r²SCAN run on Sc-Ni-Rh-Ga compound Sc3NiRh2Ga3 [P-62m, #189] finished: color coordinate L* = 77, color coordinate a* = -4, CIELAB b* = -1, C*ab = 4
r²SCAN run on Mg2Pd8As [P4/mmm] finished: mean ε2 over 800–2500 nm (interband only, no Drude term) = 33
r²SCAN run on strontium rhodium titanium oxide (Sr3RhTiO7) [I4mm, #107] (remark: metallic, and in good metals electrons carry most of the heat) finished: bulk modulus divided by modulus of rigidity = 1.84, longitudinal sound velocity = 6.86 km/s, shear sound velocity = 3.85 km/s, Debye velocity = 4.28 km/s, Debye temperature TD = 543 K, minimum lattice thermal conductivity κ_min = 1.5 W/m-K
r²SCAN run on RbRh(SO4)2 [C2/m, #12] finished: main component Vzz of the EFG tensor at S = -2.58 ×10²¹ V/m², EFG asymmetry (S) = 0.26, modulus of the sulfur nuclear quadrupole coupling e²Qq/h = 4.33 MHz, highest pure quadrupole resonance frequency of sulfur = 2.19 MHz